Calculated properties

Q: What does PBEsol on r2SCAN geometries give for Mg on W's site in WC (P-6m2) (remark: not checked against measurements; may not be converged with the cell's size)?
A: The heat of solution of magnesium (references: bulk Mg and bulk W) is 4.22 eV.

Task: estimate the optB86b-vdW on r2SCAN geometries result for the point defect Co_{Si} in tetragonal WSi₂ (I4/mmm, No. 139) (chemical potentials bounded by the elemental phases or spontaneous vacancy formation, competing compounds not considered) (remark: not checked against measurements; may not be converged with the cell's size; the lone guest isn't fully relaxed).
Answer: solution energy of Co under W-rich conditions, relative to bulk Co 1.35 eV and solution energy of Co under Si-rich conditions, relative to bulk Co 1.82 eV

Task: estimate the r2SCAN+rVV10 on r2SCAN geometries result for Al interstitial in a-MgAl₂O₄ (in charge state +3, EF = (E_VBM + E_CBM)/2, averaged over the most favourable site per cell) (remark: not checked against measurements; a learned potential made the glass).
Answer: solution energy relative to bulk Al -1.83 eV and insertion energy relative to an isolated Al atom -5.57 eV

Task: estimate the DFT-r2SCAN result for N trapped at a vacancy of Al in CuAl2 (I4/mcm) (N next to 4 Al, including the vacancy's formation, N taken from N2 gas, removed Al referred to the pure element) (remark: not checked against measurements).
Answer: E_sol (no ZPE) -0.36 eV and ZPE-corrected solution energy -0.33 eV

Task: estimate the DFT-r2SCAN result for the P–vacancy complex in cubic Rh (Fm3̄m, No. 225) (phosphorus uptake from PH₃ with H₂ evolution, at a site bordered by 12 Rh, counting the cost of creating the vacancy) (remark: not checked against measurements; it has a very soft mode at the vacancy, so its vibrations are rough).
Answer: ZPE-corrected solution energy -0.54 eV

Task: estimate the PBEsol on r2SCAN geometries result for the point defect Cu_{Si} in cubic CoSi₂ (Fm3̄m, No. 225) (chemical potentials bounded by the elemental phases or spontaneous vacancy formation, competing compounds not considered) (remark: not checked against measurements).
Answer: solution energy of Cu under Co-rich conditions, relative to bulk Cu 0.90 eV and solution energy of Cu under Si-rich conditions, relative to bulk Cu 1.77 eV

Task: estimate the RPBE on r2SCAN geometries result for Ru interstitial in a-MoN (initially placed in the largest voids and relaxed, averaged over sites) (remark: not checked against measurements; a learned potential made the glass).
Answer: solution energy relative to bulk Ru 1.03 eV

Task: estimate the DFT-r2SCAN result for an extra Al atom in amorphous HfSiO4 (charge +3, Fermi level at mid-gap, mean over cells' lowest sites) (remark: not checked against measurements; a learned potential made the glass).
Answer: solution energy relative to bulk Al -2.47 eV and insertion energy relative to an isolated Al atom -6.06 eV

Q: What does DFT-r2SCAN give for In interstitial in a-SiBCN with 8% H (in charge state +3, EF = (E_VBM + E_CBM)/2, averaged over the most favourable site per cell) (remark: not checked against measurements; the glass is a bond-switching model; the guest binds to a flaw of the glass in some cells; the glass settled further in some cells)?
A: The solution energy relative to bulk In is 2.51 eV and the insertion energy relative to an isolated In atom is 0.11 eV.

Task: estimate the PBEsol on r2SCAN geometries result for La interstitial in a-TaN (initially placed in the largest voids and relaxed, averaged over sites) (remark: not checked against measurements; a learned potential made the glass).
Answer: solution energy relative to bulk La -0.71 eV

Q: What does r2SCAN+rVV10 on r2SCAN geometries give for an extra Zn atom in amorphous SiO2 of ordinary density, built by bond switching (charge +1, Fermi level at mid-gap, mean over cells' lowest sites) (remark: not checked against measurements; the glass is a bond-switching model)?
A: The solution energy relative to bulk Zn is 2.03 eV and the insertion energy relative to an isolated Zn atom is 0.34 eV.

Task: estimate the DFT-r2SCAN result for Si on Ti's site in TiC (Fm-3m) (rich limits set by the pure elements or spontaneous vacancies, ignoring other compounds) (remark: not checked against measurements).
Answer: solution energy of Si under Ti-rich conditions, relative to bulk Si 3.20 eV and solution energy of Si under C-rich conditions, relative to bulk Si 2.40 eV

Q: What does r2SCAN+rVV10 give for one triplet O2 molecule in amorphous organosilicate dielectric (SiCOH) with a CH₂ bridge fraction of 0.25 (model composition Si₃₂C₁₆O₄₈H₃₂) (guest in the most stable position of one cell, its centre 2.62 Å from the nearest atom of the empty glass, nearest guest–host pair O–H at 2.57 Å) (remark: not checked against measurements; the glass is a bond-switching model; the search can miss sites where the gas takes an electron or reacts)?
A: The gas insertion energy E_ins (w.r.t. the free gas, negative for binding) is -0.29 eV and the ZPE correction to the solution energy is 0.02 eV.

Task: estimate the PBE0-D3(BJ) on r2SCAN+rVV10 geometries result for one N2 molecule in compacted SiO₂ glass (guest in the most stable position of one cell, its centre 2.47 Å from the nearest atom of the empty glass, nearest guest–host pair N–O at 2.67 Å) (remark: not checked against measurements; the glass is a bond-switching model).
Answer: gas insertion energy E_ins (w.r.t. the free gas, negative for binding) 0.34 eV

Task: estimate the HSE06 on r2SCAN geometries result for Cu interstitial in a-As₂Se₃ (charge state 0, averaged over the lowest-energy site in each cell) (remark: not checked against measurements; a learned potential made the glass; the guest binds to a flaw of the glass in some cells).
Answer: insertion energy relative to an isolated Cu atom -3.00 eV

Task: estimate the DFT-r2SCAN result for an extra Cs atom in hydrogenated amorphous silicon nitride (SiN:H) with 20% H (charge +1, Fermi level at mid-gap, mean over cells' lowest sites) (remark: not checked against measurements; the glass is a bond-switching model; the glass settled further in some cells; the guest binds to a flaw of the glass in some cells).
Answer: solution energy relative to bulk Cs -0.76 eV and insertion energy relative to an isolated Cs atom -1.44 eV